DFT results

DFT-PBE gives ordered PbS0.8Se0.2 in #166 (-0.8% uniaxial strain parallel to [1-100]) a volume of 27.6 Å³/atom. DFT-PBEsol predicts that NbHfPb2O6 in #25 has a volume of 13.7 Å³/atom.